With r2SCAN+rVV10, we obtain for MgGeBi2 in P3m1 a mean atomic volume of 29 Å^3/atom.
Calculations on CrW4Si3 in I4/mcm with DFT-r2SCAN yield a formation energy per atom of -0.2 eV per atom.
With DFT-r2SCAN, we obtain for Nb2CuTe4 in Pm a mean atomic volume of 25 Å^3/atom.
Calculations on BeGe5Sb2 in P-4m2 with DFT-r2SCAN yield a formation energy per atom of 0.0 eV per atom.
Calculations on Co2Nb in I4/mmm (double counting: fixed, bands: r2scan, kelvin: 300) with r2SCAN+DMFT at 300 K with a fixed double counting yield a smaller of the magnetic-ion shares of the valence and conduction band edge states in DMFT, taken as 0 when no gap exists or a wide band sets it of 0.00 %.
With DFT-r2SCAN, we obtain for RuCa3O5 in Pmma a mean atomic volume of 13 Å^3/atom.
Calculations on LaAsSe in C2/m with r2SCAN+rVV10 yield an energy above the convex hull of competing phases of -76 meV atom⁻¹.
Calculations on FeTlTe2 in P21/c with DFT-HSE06 yield a mean atomic volume of 35 Å^3/atom.